Simulation summary

PdSe (P4<sub>2</sub>/mmc, No. 131) was studied in MS-B86bl, where its N(E) within ~0.4 eV of E<sub>F</sub> equals 0.449 states/eV per atom.

Ga substituting for Al in Sc6Al2CO (Fm-3m) (1 in 8) was studied in r2SCAN, where its N(E) within ~0.4 eV of E<sub>F</sub> equals 0.452 states/eV per atom.

MgCu<sub>6</sub>Al (P-6m2, No. 187) was studied in HSE06, where its N(E) within ~0.4 eV of E<sub>F</sub> equals 0.241 states/eV per atom.

Au<sub>7</sub>Ag<sub>5</sub> (C2/m, No. 12) was studied in r²SCAN+rVV10+SOC (remark: doubtful), where its N(E) within ~0.4 eV of E<sub>F</sub> equals 0.247 states/eV per atom.

A neutral Ga vacancy (14-fold site) in Lu5Ga3O (Fmmm) (36-atom cell) was studied in HISS, where its N(E) within ~0.4 eV of E<sub>F</sub> equals 0.455 states/eV per atom.

Within r2SCAN, a neutral Ga-on-Zr antisite (next to 3 Bi, 2 Ga and 10 Zr) in Zr10Ga3Bi3 (P-62m) (32-atom cell) is found to have a N(E) within ~0.4 eV of E<sub>F</sub> of 0.627 states/eV per atom.

InAl<sub>2</sub>PAs<sub>2</sub> (C2/m, No. 12) was studied in HSE06, where its N(E) within ~0.4 eV of E<sub>F</sub> equals 0.283 states/eV per atom.

Within HSE06, ScNi9In2 (C2/m) (remark: doubtful: the cell isn't fully relaxed) is found to have a N(E) within ~0.4 eV of E<sub>F</sub> of 0.363 states/eV per atom, a near-E<sub>F</sub> spin polarization of -22.67 % and a maximum atom-resolved spin moment of 0.845 μ_B.

Within LAK, TiTa<sub>2</sub>NbC<sub>4</sub> (R3m, No. 160) is found to have a N(E) within ~0.4 eV of E<sub>F</sub> of 0.297 states/eV per atom.

Within r2SCAN, MgLa<sub>2</sub>Au<sub>3</sub>Ga<sub>4</sub> (P-4m2, No. 115) is found to have a N(E) within ~0.4 eV of E<sub>F</sub> of 0.473 states/eV per atom.

A Se<sub>P</sub> center (next to 6 Hf and 3 Os) in HfOsP (P31m, No. 157) (1 in 9) was studied in SCAN+rVV10, where its N(E) within ~0.4 eV of E<sub>F</sub> equals 0.409 states/eV per atom.

A Zr<sub>Nb</sub> center in NbMoRuC (P-6m2, No. 187) (1 in 8) was studied in PBEsol, where its N(E) within ~0.4 eV of E<sub>F</sub> equals 0.611 states/eV per atom.